First-principles data

PBEsol gives orthorhombic Mn₃Ga₂Si₄ (No. 63) a shear modulus of 118 GPa and a Young's modulus of 290 GPa.
r2SCAN predicts that rhombohedral Fe₃Co₄ (No. 148) has a shear modulus of 108 GPa and a Young's modulus of 274 GPa.
r2SCAN+rVV10 gives trigonal Ni₂Sb₂Se₅ (No. 164) a largest atomic moment of 1.25 μB, a magnetisation of 0.00 T, a size of the spin polarisation at Fermi level of 0.00 % and a lead of parallel spins over the best other order of -148 meV per magnetic atom.
r2SCAN predicts that orthorhombic Y₃O₄ (No. 62) has a theoretical least direct gap of 0.51 eV.
r2SCAN gives triclinic LaMg₂GaO₅ (No. 1) a theoretical least direct gap of 3.88 eV.
r2SCAN predicts that tetragonal Nb₄Cr₃Cu₃ (No. 123) (remark: the magnetic order is undecided) has a largest atomic moment of 2.29 μB, a magnetisation of 0.21 T and a size of the spin polarisation at Fermi level of 12 %.
r2SCAN+rVV10 predicts that orthorhombic SeO₂ (No. 57) (non-spin-polarized) has a density of 4.40 g/cm³ and a cohesive energy of 3.52 eV/atom. When SeO2 (selenolite, tetragonal, P42/mbc) is measured, the density is 4.161 g/cm³ (299 K, X-ray diffraction).
r2SCAN gives an orthorhombic Mn₃Pd(010) slab (No. 71) a surface energy of 1.67 J/m².
AFQMC on cohesion (with the RPA's size correction) gives monoclinic SnSe₅ (No. 12) a cohesive energy by AFQMC of 2.81 eV per atom and a share of the cohesive energy that comes from correlation of 84 %.
r2SCAN predicts that a hexagonal HoPtAu(112̄1) slab (No. 189) has a surface energy of 1.15 J/m².
r2SCAN predicts that rhombohedral Ba₂Ni₃Ir₅ (No. 166) has a formation energy of -0.06 eV per atom.
HSE06 gives orthorhombic LiCuIn₂Te₄ (No. 17) a theoretical least direct gap of 1.53 eV and a theoretical band gap with spin-orbit coupling of 1.28 eV.